Calculated properties

Compound & System & Functional & Remark & Result \\
\hline
hydroxylated monoclinic HfO2(-111), with 2.3 terminal OH, 2.3 bridging OH and 2.3 H2O per nm² & one impact of a neutral 25 eV Ar atom, incident along the normal, aimed at a point 0.1 Å from the highest Hf atom, on a line that passes 1.78 Å from O 1.0 Å below the top and 0.10 Å from Hf 2.1 Å below the top, slab at 0 K, depths below the host's highest atom, negative above it & r²SCAN molecular dynamics & the total energy wasn't well conserved; one trajectory, not a mean & gain in potential energy (at 39.8 fs) 3.88 eV; gain in potential energy (at 48.8 fs) 3.28 eV; gain in potential energy (at 57.8 fs) 4.18 eV; gain in potential energy (at 66.8 fs) 5.07 eV; gain in potential energy (at 107.3 fs) 9.63 eV; gain in potential energy (at 512.3 fs) 4.70 eV \\
p(2×2)-reconstructed Si(100) slab (initially adsorbate-free, tilted dimers) with Br added at a surface density of 1.7 nm⁻² & recoil ejection of SiBr from the surface, kick along the outward normal to the group SiBr as a whole, which has 3 Si-Si bonds to the surface and whose Si lies 2.08 Å below the highest atom, 1.18 nm² cell at 0 K, one trajectory after a recoil of 16.93 eV & r²SCAN molecular dynamics & - & gain in potential energy (at 77.82 fs) 8.02 eV; gain in potential energy (at 91.34 fs) 8.48 eV; gain in potential energy (at 104.44 fs) 8.45 eV \\